monoclinic (P21/c) Hf0.5Zr0.5O2 with Al on 3.12% of the cation sites, Gd on 3.12% of the cation sites and compensating vacancies on 1.56% of the O sites (stress-free, one quasi-random Hf15Zr15AlGdO63 cell) was studied in hybrid DFT (HSE06) (remark: not checked against measurements), where its minimum pseudocubic lattice parameter equals 5.150 Å, its middle pseudocubic lattice parameter equals 5.186 Å and its maximum pseudocubic lattice parameter equals 5.300 Å.
Within LAK on r2SCAN geometries, an O atom (bonded to 2 Ga and 1 Zn; 3.17 Å from the defect) at an O vacancy with one H 4.2 Å away (charge -1; as H on metal; the missing O was bonded to 2 In and 2 Ga; the metals nearest to the vacant site are In at 1.6 Å, Zn at 1.8 Å, Ga at 1.9 Å, Ga at 3.1 Å and Ga at 3.6 Å) in amorphous InGaZnO_x (In/Ga/Zn molar ratio 2/3/1) (remark: such values missed their lab check; a learned potential made the glass; it may ionize in a larger cell; metals trap two of the electrons, and in HSE06 such forms are almost never as stable as charge +1) is found to have a C_Q(¹⁷O) of 5.28 MHz.